GaSbO4 (gallium antimonate) (C2/m) (in the ScSbO4 lattice) was studied in DFT-PBEsol, where its lowest optical phonon at the zone centre (negative if imaginary) equals 88.58 cm⁻¹.

Ti4Ta4SiGe3 (Amm2) ((100)-plane biaxial strain: -2.4%) was studied in MACE-MPA-0 (machine-learned potential) (remark: without LO-TO splitting), where its highest zone-center phonon equals 382 cm-1.

Within DFT-r2SCAN, PtAu2 (C2/m) is found to have a volume of 16.7 Å³/atom.

Within GAM, Fr2AgBiBr6 (Fm-3m) is found to have a hole mass (harmonic mean over directions) of 0.455 m_e.

VCrIr3Fe3 (P-6m2) was studied in optB88-vdW (remark: doubtful: it includes the strain energy of another functional's geometry), where its formation energy equals -0.20 eV/atom.

MnO (manganous oxide) (P63mc) (in the CdO lattice) was studied in HISS, where its magnetic moment equals 2.50 μB/atom.

CsInO2 (R3m) was studied in PET-OMAD-S+D3(BJ) (machine-learned potential), where its bulk modulus equals 96 GPa.

TlSiS3 (P-31m) (+1.5% biaxial strain in the (0001) plane) was studied in HISS, where its calculated smallest direct gap equals 1.735 eV.

Sn2Cd2SeTe3 (Pm) was studied in DFT-PBEsol, where its hole mass (harmonic mean over directions) equals 0.503 m_e, its shear modulus (Hill average) equals 12.35 GPa, its Young's modulus (Hill average) equals 33.17 GPa, its highest zone-centre vibration of the computed cell equals 166.7 cm⁻¹, its Poisson's ratio (Hill average) equals 0.343 and its longitudinal speed of sound in a polycrystal equals 2.955 km/s.

SrAgCuZn (R3m) was studied in DFT-r2SCAN, where its density of states within about 0.2 eV of the Fermi level equals 0.423 states/eV per atom, its mean Fermi velocity equals 7.790 10⁵ m/s, its Drude plasma energy (mean over directions) equals 6.053 eV, its Drude plasma energy (in the basal plane) equals 7.016 eV, its resistivity times mean free path, ρλ (mean over directions) equals 12.21 10⁻¹⁶ Ω m² and its resistivity times mean free path, ρλ (in the basal plane) equals 9.455 10⁻¹⁶ Ω m².

Within DFT-HSE06, MgScZn4 (Pmmm) is found to have a calculated band gap of 0.00 eV.

Within PET-OMat-S (machine-learned potential), Ti2FeCoAl8 (I4/mmm) (in the Mn2FeCoAl8 lattice) is found to have a lowest optical phonon at the zone centre (negative if imaginary) of 112.0 cm⁻¹.

Within DFT-PBEsol, B4PAsSb2 (R3m) is found to have an elastic constant C13 of 41.02 GPa, an elastic constant C33 of 303.3 GPa, an elastic constant C44 of 94.09 GPa, a Poisson's ratio (Hill average) of 0.170, a Vickers hardness (empirical estimate) of 15.78 GPa and a longitudinal speed of sound in a polycrystal of 6.993 km/s.

RhAl7 (P4/mmm) was studied in DFT-PBEsol, where its resistivity at 300 K equals 7.8 μΩ cm.

Within PET-OMAD-S (machine-learned potential), Rb2AuH5 (I4mm) is found to have a formation energy of -0.19 eV/atom.

Zr3S5Te (P3m1) (at 3 gigapascals) was studied in r²SCAN+D3(BJ), where its volume equals 22.3 Å³/atom.

Within DFT-r2SCAN, TiSi4C5 (I-4) is found to have a static dielectric constant of 13.1.

ZrWIr6 (P-6m2) was studied in PET-OMat-S (machine-learned potential), where its bulk modulus equals 299 GPa.

Within B1WC, BaYNO (P4/mmm) (remark: doubtful) is found to have a calculated band gap of 0.83 eV.

Mg4AlGa3As4O4 (P1) was studied in DD-r²SCANH, where its calculated band gap equals 2.25 eV.

Within SCAN, Sc2AuIn (P4/mmm) (at 1 gigapascals) (remark: doubtful) is found to have a mean Fermi velocity of 4.240 10⁵ m/s.

In4SiGeS2Te4 (Amm2) was studied in DFT-PBEsol (remark: doubtful: the cell and its end members may not have kept one structure), where its energy of mixing from In2GeSTe2 and In2SiSTe2 in the I4mm structure equals 1.626 meV/atom.

Within r²SCAN+rVV10, Y2Sc2AlN5 (R-3m) is found to have an electron effective mass of 0.28 m_e.

Within DD-r²SCANH, RbKNa2SeS (Imm2) is found to have a calculated smallest direct gap of 4.435 eV.